{"compound": "calcium azide", "space_group": "Fddd", "method": "r²SCAN+rVV10", "density [g/cm³]": 2.28, "energy above competing phases [meV/atom]": 74, "cohesive energy [eV/atom]": 4.69, "experiment": "density = 2.2 g/cm³"}
{"compound": "CsSb2F7", "space_group": "P2", "system": "NSP calculation", "method": "DFT-r2SCAN", "density [g/cm³]": 3.91, "cohesive energy [eV/atom]": 3.79}
{"compound": "Y3Mg3RuCl", "space_group": "P4/nmm", "method": "r²SCAN+rVV10", "density [g/cm³]": 4.13, "energy above competing phases [meV/atom]": 67, "cohesive energy [eV/atom]": 3.88, "states at Fermi level [per eV per atom]": 0.42}
{"compound": "PtRhZrLi", "space_group": "F-43m", "method": "DFT-r2SCAN", "density [g/cm³]": 10.53, "cohesive energy [eV/atom]": 5.42, "states at Fermi level [per eV per atom]": 0.35}
{"compound": "GeF3", "space_group": "P21/c", "method": "DFT-r2SCAN", "density [g/cm³]": 3.65, "energy above competing phases [meV/atom]": 10, "cohesive energy [eV/atom]": 4.05}
{"compound": "MoNbPb2S4", "space_group": "P-6m2", "method": "vdW-DF3-opt2", "density [g/cm³]": 7.03, "energy above competing phases [meV/atom]": 54, "states at Fermi level [per eV per atom]": 0.48}
{"compound": "Zn2RhMn", "space_group": "Fm-3m", "method": "DFT-r2SCAN", "density [g/cm³]": 8.80, "energy above competing phases [meV/atom]": -4, "cohesive energy [eV/atom]": 3.28, "states at Fermi level [per eV per atom]": 0.28}
{"compound": "In3I2Cl", "space_group": "Cmcm", "method": "r²SCAN+rVV10", "density [g/cm³]": 5.27, "energy above competing phases [meV/atom]": 12, "cohesive energy [eV/atom]": 2.70}
{"compound": "C15 Cu2Mg", "method": "DFT-r2SCAN", "density [g/cm³]": 5.97, "energy above competing phases [meV/atom]": -56, "cohesive energy [eV/atom]": 3.29, "states at Fermi level [per eV per atom]": 0.39, "experiment": "density = 5.7924 g/cm³ (single crystal, 200 K)"}
{"compound": "IrInSn", "space_group": "F-43m", "method": "DFT-r2SCAN", "density [g/cm³]": 11.07, "energy above competing phases [meV/atom]": -2, "cohesive energy [eV/atom]": 4.55, "states at Fermi level [per eV per atom]": 0.50}
{"compound": "IrTe2", "space_group": "P-3m1", "method": "r²SCAN+D4", "density [g/cm³]": 10.14, "states at Fermi level [per eV per atom]": 0.57, "experiment": "density = 10.3 g/cm³ (X-ray density)"}
{"compound": "Li2SiB2O6", "space_group": "Fdd2", "method": "DFT-r2SCAN", "density [g/cm³]": 2.81, "energy above competing phases [meV/atom]": 33, "cohesive energy [eV/atom]": 6.05}
{"compound": "Mo6KS8", "space_group": "R-3", "method": "DFT-r2SCAN", "density [g/cm³]": 4.89, "cohesive energy [eV/atom]": 4.79, "states at Fermi level [per eV per atom]": 0.524}
{"compound": "ScGe2AsI2", "space_group": "P3m1", "method": "r²SCAN+rVV10", "density [g/cm³]": 4.87, "cohesive energy [eV/atom]": 3.70, "states at Fermi level [per eV per atom]": 0.01}
{"compound": "RhSr3Si", "space_group": "Amm2", "method": "DFT-r2SCAN", "density [g/cm³]": 3.96, "cohesive energy [eV/atom]": 3.51}
{"compound": "Ti2ScN2", "space_group": "Immm", "method": "DFT-r2SCAN", "density [g/cm³]": 4.54, "energy above competing phases [meV/atom]": 50, "cohesive energy [eV/atom]": 6.29, "states at Fermi level [per eV per atom]": 0.51}
{"compound": "Ho2CBi", "space_group": "P63/mmc", "method": "DFT-r2SCAN", "density [g/cm³]": 10.29, "energy above competing phases [meV/atom]": 28, "states at Fermi level [per eV per atom]": 0.26}
{"compound": "Nb4TaHf", "space_group": "P2/m", "method": "DFT-r2SCAN", "density [g/cm³]": 10.84, "energy above competing phases [meV/atom]": 31, "states at Fermi level [per eV per atom]": 1.26}
{"compound": "Na2PdS2", "space_group": "Cmc21", "method": "DFT-r2SCAN", "density [g/cm³]": 3.61, "cohesive energy [eV/atom]": 3.43}
{"compound": "Tl3Sr5", "space_group": "I4/mcm", "method": "DFT-r2SCAN", "density [g/cm³]": 5.55, "states at Fermi level [per eV per atom]": 0.91}
{"compound": "PdBaKH3", "space_group": "P63/mmc", "method": "DFT-PBE", "density [g/cm³]": 4.18, "energy above competing phases [meV/atom]": 53, "cohesive energy [eV/atom]": 2.58}
{"compound": "TiVOs2", "space_group": "Fm-3m", "method": "DFT-PBE", "density [g/cm³]": 13.95, "energy above competing phases [meV/atom]": 28, "cohesive energy [eV/atom]": 7.31, "states at Fermi level [per eV per atom]": 0.93}
{"compound": "Ti2MgNH", "space_group": "P3m1", "method": "DFT-r2SCAN", "density [g/cm³]": 3.77, "cohesive energy [eV/atom]": 4.51, "states at Fermi level [per eV per atom]": 0.501}
{"compound": "Zr4PSI4", "space_group": "P2/m", "method": "DFT (LDA)", "density [g/cm³]": 6.26, "states at Fermi level [per eV per atom]": 0.43}
{"compound": "PtGeS", "space_group": "P21/m", "method": "DFT-r2SCAN", "density [g/cm³]": 8.63, "cohesive energy [eV/atom]": 4.64, "states at Fermi level [per eV per atom]": 0.051}
{"compound": "Ba3Sr2In5Bi", "space_group": "P-6m2", "method": "DFT-r2SCAN", "density [g/cm³]": 5.82, "cohesive energy [eV/atom]": 2.84, "states at Fermi level [per eV per atom]": 0.12}
{"compound": "NbOBr2", "space_group": "C2", "method": "DFT-r2SCAN", "density [g/cm³]": 4.62, "energy above competing phases [meV/atom]": -46, "cohesive energy [eV/atom]": 4.76}
{"compound": "Bi2Sb2Te2S", "space_group": "R-3m", "method": "rev-vdW-DF2", "density [g/cm³]": 7.14, "energy above competing phases [meV/atom]": 5, "states at Fermi level [per eV per atom]": 0.02}
{"compound": "AlNaSiS4", "space_group": "I-4", "method": "DFT-r2SCAN", "density [g/cm³]": 2.08, "energy above competing phases [meV/atom]": 2, "cohesive energy [eV/atom]": 4.16}
{"compound": "Cu7Si3", "space_group": "Im-3m", "method": "DFT-r2SCAN", "density [g/cm³]": 6.63, "cohesive energy [eV/atom]": 3.99, "states at Fermi level [per eV per atom]": 0.225}
{"compound": "SnPtTh", "space_group": "P63mc", "method": "DFT-r2SCAN", "density [g/cm³]": 12.33, "cohesive energy [eV/atom]": 6.04, "states at Fermi level [per eV per atom]": 0.099}
{"compound": "Cu2Ba2I", "space_group": "P-6m2", "method": "DFT-r2SCAN", "density [g/cm³]": 5.35, "energy above competing phases [meV/atom]": -32, "cohesive energy [eV/atom]": 3.31, "states at Fermi level [per eV per atom]": 0.76}